Computed values

r2SCAN meta-GGA predicts that a Sn-for-Zn substitution (Sn_Zn) in orthorhombic Cu2ZnSiS4 (1 in every 4 substituted) has a substitution energy of 1.97 eV.
DFT (PBEsol) predicts that Al1 La1 Nb2 O8 in P2, no. 3 has a formation energy of -2.98 eV/atom.
r²SCAN+D3(BJ)-ATM predicts that a 2D slab of Cu2 Hf1 Se3 in P21/m, no. 11 (number of layers: 2) has a hole mass (harmonic mean over directions) of 0.573 m_e.
DFT (PBEsol) predicts that a F-for-O substitution (F_O) (site 1 of 3) in La2 O7 Si2 in C2/m, no. 12 (1 in every 21 substituted) (remark: doubtful) has a net spin moment of the cell of 0.485 μB and a largest spin moment on one atom of 0.042 μB.
HLE16 gives a neutral Br vacancy (site 2 of 2) in Rb4AuBr3 in Cmmm (32-atom cell) a net spin moment of the cell of 1.005 μB and a largest spin moment on one atom of 0.010 μB.
DFT (PBEsol) gives Pt substituting for Fe in D019 Fe3Ga in P63/mmc (16.7% Pt) a density of states within about 0.4 eV of the Fermi level of 0.703 states/eV per atom, a spin polarisation near the Fermi level of -30.54 %, a net spin moment of the cell of 11.48 μB and a largest spin moment on one atom of 2.391 μB.
HISS predicts that Al1 Mn1 Rh2 (110) in Fm-3m, no. 225 (4.2 Å slab) has a work function of 4.58 eV.
HSE06 hybrid DFT predicts that Mo1 N3 Y1 (100) in Ama2, no. 40 (11.2 Å slab) has an ionization energy of 5.11 eV.
HSE06 hybrid DFT gives a Cl-for-Se substitution (Cl_Se) in Au3 Se4 V1 in P-43m, no. 215 (1 in every 16 substituted) (remark: doubtful: it includes the strain energy of another functional's geometry) a substitution energy of -0.38 eV.
HSE06 hybrid DFT predicts that a Zn-for-Al substitution (Zn_Al) (12-fold site) in Al8 Mn4 Sc1 in C2/m, no. 12 (1 in every 16 substituted) has a substitution energy of 0.81 eV.
GFN1-xTB (tight binding) predicts that InGa2BP4 in Pm has a shear modulus (Hill average) of 38.26 GPa, a Young's modulus (Hill average) of 99.14 GPa, an energy of mixing from Ga3BP4 and In3BP4 in the Pmm2 structure of -79.75 meV/atom, a Poisson's ratio (Hill average) of 0.295, a Vickers hardness (empirical estimate) of 5.777 GPa and a longitudinal speed of sound in a polycrystal of 5.766 km/s.
DFT (PBEsol) gives a (100) film of Mn5Ge (about 7 Å thick, with Fe for the outermost Mn) (remark: doubtful) a work function of 4.68 eV.